First-principles data

| formula | space group | functional | remark | harmonic average of the effective mass of holes over crystal directions [m₀] |
|---|---|---|---|---|
| TiSn3O8 | Immm | r²SCAN | - | 1.552 |
| ordered Hf0.5Ti0.5O2 | P4/nmm | GGA-PBEsol | doubtful | 0.653 |
| BaBe2CdB2O6F2 | P-3 | r²SCAN | doubtful | 1.936 |
| C7H5NO5 | P-1 | r2SCAN+D3(BJ) | - | 2.976 |